DFT results

short-circuited Ag(111)/wurtzite GaN(0001)/Ag(111) capacitor, 8 cation layers thick, fcc Ag strained to match the film, abrupt interfaces, single domain by RPBE on r2SCAN+rVV10 geometries (remark: the same calculation in HSE06 missed its lab check; in GaN, electron barriers came out too high and hole barriers too low) => electron barrier (interface that the polarization points away from) 1.62 eV, electron barrier (interface that the polarization points toward) 0.80 eV, hole barrier (interface that the polarization points away from) 0.43 eV, hole barrier (interface that the polarization points toward) 1.25 eV
hafnon (HfSiO4), hafnium vacancy, total spin moment of 2 μB in the +2 charge state and 1 μB in the +1 charge state, with a metastable structure in the +1 charge state by r²SCAN (remark: one charge would lose its carrier to a band) => mass-weighted displacement ΔQ between the charge states (+2/+1) 2.32 amu^½ Å, largest displacement of an atom between the charge states (+2/+1) 0.13 Å
amorphous ternary oxide containing indium and zinc in a mole ratio of 1 to 5, Zn atom (bonded to 4 O; 2.87 Å from the defect) at interstitial H (charge +1; as a hydroxyl; nearest metals Zn at 2.3 Å, Zn at 2.4 Å, Zn at 2.4 Å, Zn at 2.5 Å and Zn at 2.9 Å) by HSE06 on r2SCAN geometries (remark: such values missed their lab check; a learned potential made the glass; includes a lasting rearrangement of the glass) => quadrupole coupling C_Q of ⁶⁷Zn 12.7 MHz
adsorbed NH3 on Ru(10-11) by detailed balance with unit sticking on optB88-vdW//rev-vdW-DF2 (remark: the same calculation in rev-vdW-DF2 missed its lab check on binding energies) => log10 of the desorption rate constant in s⁻¹ (200 °C) 3.1, log10 of the desorption rate constant in s⁻¹ (300 °C) 5.1, log10 of the desorption rate constant in s⁻¹ (400 °C) 6.5
amorphous In2O3, O atom (neighbours In at 2.14 Å (which has 6 O), In at 2.21 Å (6 O), In at 2.31 Å (6 O), In at 2.31 Å (6 O)), undefected host, quenched structure no. 3, broadening width 1 eV, energies corrected to reproduce the experimental peak in ZnO by r2SCAN with half a core hole (remark: such values missed their lab check; a learned potential made the glass) => onset of the O K-edge absorption (where the cross-section reaches 0.25 Mb) 531.12 eV, centroid of the O K-edge absorption (over 528 to 548 eV) 538.30 eV, peak energy of the O K-edge absorption (1st of 3 peaks) 533.0 eV, peak energy of the O K-edge absorption (2nd of 3 peaks) 537.6 eV, peak energy of the O K-edge absorption (3rd of 3 peaks) 542.4 eV
clean Si(001)-2x1, reaction Pb (adatom) + Si (top layer) → Pb (top layer) + Si (adatom) (incorporation of an adatom), slab model with a 2.36 nm² lateral cell by r2SCAN+rVV10 => mean length of the Pb atom's bonds to the host (as an adatom) 2.83 Å, mean length of the Pb atom's bonds to the host (in the top layer) 2.78 Å
fluorinated hexagonal La2O3(0001), with 15.0 F per nm², band of the skeletal bend at La bonded to five F and three O (mixed with the antisymmetric La-O stretch of O bonded to three La; the higher in wavenumber of 2 such; one mode per cell), computational cell 1.2 nm² in area by PBEsol (remark: not checked against measurements; one of several forms of this termination) => infrared intensity (per cell, field normal to the surface) 47 km/mol
H2O on clean amorphous InGaZnO4, molecular adsorption, coverage 0.86 nm⁻² by HSE06-D3//r2SCAN+rVV10 (remark: not checked against measurements; one small patch, and a learned potential made the glass; at best metastable, as a reacted form is lower in r2SCAN+rVV10) => adsorption energy (negative if bound) -1.36 eV
Li-for-Zn substitution at the (21-30) 180° domain wall of wurtzite-structure ZnO, IDB*-type boundary kinked every 2½ cells, advancing by displacement of its kinks, defect in the -1 charge state, 89 Å² of wall per defect by PBEsol on r2SCAN+rVV10 geometries (remark: not checked against measurements) => barrier for the same area of wall without the defect 0.482 eV
vapor-phase Ti(NH3) splitting into one titanium atom and NH3 by PBE0-D3(BJ)//ωB97X-D3(BJ) (remark: not checked against measurements; a ground state's spin is unsure) => bond dissociation energy at 0 K 0.79 eV
formation of cyclo[C(CCH)CCHCHCH]* and H* from cyclo[C(CCH2)CCHCHCH]* on the NiAl(110) facet with Al/Ni termination by rev-vdW-DF2 => C-H distance in the transition state (breaking bond) 1.66 Å, magnitude of the transition state's imaginary frequency (rigid slab) 774 cm-1, net Bader charge on the adsorbate in the transition state -2.26 e, zero-point correction to the forward barrier -0.15 eV
the Σ29 (423)[11-2] symmetric tilt grain boundary in diamond-cubic C by HSE06 (remark: not checked against measurements) => grain boundary energy 4.220 J/m²
amorphous HfO2 with 6.7 OH per nm², reaction C5H13O2Si* + H2O → C5H14O3Si + H* at a full inhibitor layer of trimethoxy(propyl)silane (bound by Si(nPr)(OMe)3 + H* → SiC5H13O2* + CH4O; 2.5 per nm²), 1.19 nm² cell, gas at 10 Pa by transition-state theory on ωB97M-V//r2SCAN+rVV10 (remark: r2SCAN+rVV10 missed its lab check on layers' densities and losses; a higher saddle may lie on the way; one patch of a glass that a learned potential made; with estimated vibrations) => log10 of the rate constant of the reaction from the adsorbed state in s⁻¹ (250 °C) -2.8
gas-phase reaction ZrF4(thf) → ZrF4 + THF, thf: tetrahydrofuran by PBE0-D3(BJ) => Zr-O distance to the leaving ligand in the reactant 2.325 Å, total Wiberg-Mayer bond order to the leaving ligand 0.26, relaxed force constant of the bond that breaks 84 N/m, Bader charge on the leaving ligand in the reactant 0.07 e, electronic dissociation energy to unrelaxed fragments 119 kJ/mol
Br adsorbed on clean TiN(100), coverage 1.4 nm⁻², periodic surface cell, 0.71 nm² in area by r2SCAN+rVV10 => number of broken back bonds in the cell 0.0
the aqueous cleavage of the Si-Si bond of Si(OH)2-Si on an edge of a ten-atom cage cut from silicon and capped with H, as on a (100) face (a cluster model of silicon) by water, 3 further explicit waters, in pure water, direct path with no adduct by PBE0-D3(BJ)/SMD//B3LYP-D4 (remark: this method missed its lab check) => Gibbs energy barrier at 25 °C (largest rise from the reactants or any minimum reached first) 64.2 kJ/mol, log10 of the Eyring rate per bond in s⁻¹ (25 °C, in pure water) 1.5
aqueous cleavage of the Si-N bond of Si(NH2)2F-NHSiH3 (a cluster model of silicon nitride) by NH2OH (by its O), associative pathway, 3 additional explicit waters, etchant concentration 1 mol/L by PBE0-D3(BJ)/SMD//B3LYP-D4 (remark: this method missed its lab check; the change with temperature is unreliable; probably overstates the barrier, as another protonated group would leave first; ωB97M-V's Si-N barriers are far below those from measured etch rates) => log10 of the Eyring rate per bond in s⁻¹ (80 °C, 1 mol/L of etchant) 4.8
surface reaction Co(TMEDA)Cl2(ads) + AlH3(ads) → Co(TMEDA)Cl(ads) + AlH3Cl(ads) on CoAl(110) with Al/Co termination, tmeda: tetramethylethylenediamine by r2SCAN+rVV10//rev-vdW-DF2 (remark: the same calculation in rev-vdW-DF2 missed its lab check; the energy of spin polarization is rev-vdW-DF2's; may be too high, as its change with spin is borrowed; only an estimate, as no saddle converged; the slab's lower magnetic state isn't used; further bonds break past the saddle) => activation barrier from the separately adsorbed reactants 0.09 eV
Ca (Im-3m) by r²SCAN (remark: not checked against measurements; the lattice has imaginary phonons at 295 K in one or more functionals) => ballistic conductance per area (across the (001) plane) 0.700 ×10¹⁵ S/m², ballistic conductance per area (across the (110) plane) 0.683 ×10¹⁵ S/m², ballistic conductance per area (across the (111) plane) 0.658 ×10¹⁵ S/m², ballistic conductance per area (mean over all planes) 0.684 ×10¹⁵ S/m²
the gas-phase dissociative electron attachment e⁻ + SiH3(OMe) → SiH2(OMe) + H⁻ by PBE0-D3(BJ)//ωB97X-D3(BJ) (remark: not checked against measurements) => thermochemical threshold energy at 0 K 3.13 eV
HfO2 (Pca2₁) doped with Te at 12.5% of the cation sublattice, fully relaxed Hf28Te4O64 supercell, one special quasi-random structure by PBEsol (remark: not checked against measurements) => lattice constant a 5.281 Å, lattice constant b 5.052 Å, lattice constant c 5.060 Å
adsorbed CoCl on Co/Si-terminated CoSi(100) by RPBE//rev-vdW-DF2 (remark: the same calculation in rev-vdW-DF2 missed its lab check) => formation energy (against Co(s), HCl(g) and H2(g)) -0.59 eV
WSi2 (I4/mmm), free-standing 1.65 nm diameter [110] nanowire, 72 atoms per repeat, as W24Si48, 300 K, current along the wire by PBEsol on rescaled r2SCAN geometries (remark: not checked against measurements; functionals differ widely on its moments; its moments gain little, and may vanish with more k-points; the k-mesh may miscount a channel) => ballistic conductance 4.88 G₀, ballistic conductance per cross-sectional area 0.178 ×10¹⁵ S/m², ratio to the bulk's ballistic conductance per area 1.29, ratio to the bulk's conductivity (at the same constant relaxation time) 0.269
gas-phase dissociative ionization e⁻ + Hdmae → dmae + H⁺ + 2 e⁻, parent molecule: 2-dimethylaminoethanol, dmae: 2-dimethylaminoethoxyl radical by ωB97M-V//ωB97X-D3(BJ) => thermochemical threshold energy at 0 K 17.86 eV
phenol adsorbed on hydroxylated monoclinic ZrO2(-111), with 4.5 bridging OH per nm², coverage 0.75 per nm², intact by r2SCAN+rVV10 (remark: at best metastable, as a reacted form is lower in r2SCAN+rVV10; a bond of the surface opens) => net Bader charge on the adsorbate -0.02 e, vacuum level shift on adsorption -0.06 eV
surface reaction SiBr2CH3_ads → CH3_ads + SiBr2_ads on Mo3Si(110), Si termination by RPBE//rev-vdW-DF2 (remark: not checked against measurements) => reaction energy (each species adsorbed separately) 0.23 eV
a-Al2O3 slab with 7.2 surface OH per nm², reaction O-H* + Ru(EtCp)2 → O-Ru(EtCp)* + EtCpH (Ru(EtCp)2 = bis(ethylcyclopentadienyl)ruthenium) at a full inhibitor layer of (dimethylamino)trimethylsilane (bound by SiMe3(NMe2) + H* → SiC3H9* + C2H7N; 2.7 per nm²), less one molecule per cell,, 1.11 nm² of surface per supercell by HSE06-D3(BJ)//r2SCAN+rVV10 (remark: not checked against measurements; an unconfirmed saddle; one patch of a glass that a learned potential made; the slab has a lower form) => transition-state energy (relative to the separated reactants) 2.05 eV, activation barrier (from the adsorbed state) 3.10 eV, shift of the transition-state energy by the inhibitor (inhibited less uninhibited surface, each at its best site) 1.10 eV
adatom of aluminum on the Al-terminated (100) facet of RuAl in the CsCl structure, lowest-energy termination, no surface reconstruction by r2SCAN + transition-state theory with r2SCAN vibrations (remark: this method missed its lab check on pure metals' adatoms; uses lower magnetic states in which it wasn't relaxed) => log10 of the defect's own diffusion coefficient in cm²/s at 300 °C -6.6, log10 of the surface mass-transport diffusivity δD in cm³/s at 100 °C (stoichiometric crystal) -44.1, log10 of the surface mass-transport diffusivity δD in cm³/s at 300 °C (stoichiometric crystal) -31.8, log10 of the surface mass-transport diffusivity δD in cm³/s at 400 °C (stoichiometric crystal) -28.4
phosphosilicate glass (P/Si molar ratio 0.125, simulated as Si32P4O74), reaction P-O + HCl → P-Cl + H-O of one molecule with one P-O bond, unreacted molecule beside one P–O bond (1.6 Å, chosen for a low saddle-point energy), P under attack 4-fold coordinated by O, leaving O 2-fold by P at 133° to the bond by r2SCAN+rVV10 (remark: the glass is a bond-switching model) => distance from the attacked P to the leaving O 1.58 Å, distance from the attacked P to the molecule's Cl 3.43 Å, distance from the molecule's Cl to the transferred H 1.36 Å, distance from the leaving O to the transferred H 2.82 Å
gaseous S(OH)(OiPr)⁻, doublet, rearranged, anion of: hydroxo(isopropoxo)sulfur by ωB97X-D3(BJ) => shortest S-O distance 1.571 Å
perovskite SrTiO3:La,Al (1 La_Sr + 1 Al_Ti per 4 f.u.), lowest arrangement found, (111) film at -2% biaxial strain, space group P1, pseudocubic axes a ≤ b ≤ c, single domain at 0 K and fixed strain by PBEsol (remark: the same calculation in r2SCAN+rVV10 missed its lab check; for one orientation of the dopants; the cell is polar, so this may be a frozen ferroelectric's response; omits the quantum motion that keeps real SrTiO3 non-polar) => mean static permittivity 76.6, static permittivity normal to the film 81.4, static permittivity along a 67.3, static permittivity along b 113, static permittivity along c 49.5
short-circuited Cu(111)/HfO2(111)/Cu(111) capacitor with the film in the ferroelectric Pca2_1 phase, monodomain ferroelectric 6 cation layers thick, fcc Cu strained to be commensurate with it, sharp interfaces, zero of polarization at cubic fluorite by r2SCAN+rVV10 (remark: not checked against measurements; the electrode is strained by up to 6.2%; an electrode reconstructed) => out-of-plane zero-field polarization of the structure in the film's middle (counted from cubic fluorite) 30.1 μC/cm², electric displacement field in the film's middle 29.6 μC/cm², out-of-plane strain in the film's middle (relative to the bulk at the same in-plane lattice) 0.1 %